Simulation summary

BeGePSb (space group Cc)
functional: HSE06
lowest optical-branch frequency at the BZ center (negative for an imaginary mode): 92.60 cm-1